With DFT-PBEsol, we obtain for V on Ir's site at the 1/2⟨110⟩ 60° dislocation in Ir (Fm-3m) (Burgers vector 1/2⟨110⟩, line along ⟨110⟩, glide plane (111), one defect per 8.1 Å of line) (remark: the same calculation in r2SCAN missed its lab check in other metals) a segregation energy to the dislocation, sign chosen so that positive means attraction of 0.21 eV. Calculations on an O atom (bonded to 2 In and 1 Ga; 3.37 Å from the defect) at interstitial H (charge -1; as a hydroxyl; nearest metals Ga at 2.7 Å, In at 2.8 Å, In at 2.8 Å, Zn at 2.9 Å and In at 2.9 Å) in amorphous InGaZnO4 with DFT-r2SCAN (remark: such values missed their lab check; a learned potential made the glass; it may ionize in a larger cell; metals trap two of the electrons, and in HSE06 such forms are almost never as stable as charge +1) yield a NQCC C_Q for ¹⁷O of 4.47 MHz and an asymmetry parameter η of the electric field gradient tensor of 0.35. Calculations on self-trapped holes (a peroxide at charge +2) in amorphous In-Ga oxide (In:Ga = 1:1) (mean over sites at the top of the valence band) with HSE06 (relaxed in HSE06) (remark: a learned potential made the glass; not checked against measurements, and a related check on crystals missed) yield a U_eff of -0.52 eV. Calculations on Ti2Ag (I4/mmm) with RPBE yield a unit-cell parameter a of 2.968 Å and a c of 12.207 Å. In the lab, it shows a = 2.95 Å (MoSi2 type (C11b)).